Simulation summary

Q: What does DFT (r2SCAN) give for an O atom (bonded to 1 In, 1 Ga and 2 Zn; 3.87 Å from the defect) at interstitial H (charge -1; as H on metal; nearest metals Zn at 1.8 Å, In at 1.9 Å, Zn at 2.5 Å, Ga at 2.8 Å and In at 3.1 Å) in InGaZnO4 (amorphous, low density, 5.53 g/cm³) (remark: not checked against measurements; a learned potential made the glass; usually not the lowest form at this charge; without the cell's charged background, about 0.2 eV higher per unit of positive charge; with the core hole its sign may differ)?
A: The initial-state O 1s binding-energy shift (relative to its element's mean in the defect-free film) is 0.19 eV and the initial-state O 1s binding-energy shift (relative to the same atom without the defect) is 0.04 eV.

Q: What does BEEF-vdW on rescaled rev-vdW-DF2 geometries give for outward diffusion of H at the Si-terminated Mo3Si(110) surface (1.5 H atoms/nm², from its most stable site up to 2.15 Å deep to that on the surface) (remark: not checked against measurements)?
A: The overall barrier (without zero-point energy) is 0.13 eV.